DFT results

crystal & case & functional & remark & Ta 4f7/2 core-level binding energy (CLBE, Fermi-level reference, aligned to one measured peak) [eV] & Ta 4f7/2 chemical shift referenced to the substrate's own Ta 4f7/2 line [eV] & Ta 4f7/2 initial-state shift vs. the substrate line [eV] & final-state relaxation term in BE(Ta 4f7/2) − BE(substrate Ta 4f7/2) [eV] \\
\hline
Ta(110) (clean surface) & surface Ta atom (bonded to 10 Ta, and to Zn of the adsorbate; level with the adsorbate-free surface's top heavy atom; one of 3 alike) beside reacted ZnEt2 (split into C2H5Zn (on Ta) and C2H5 (on Ta)), coverage 0.81 per nm² & r2SCAN ΔSCF on r2SCAN+rVV10 geometries & its lab check passed, but had no case like this; other products may be lower & 21.88 & 0.31 & 0.42 & -0.11 \\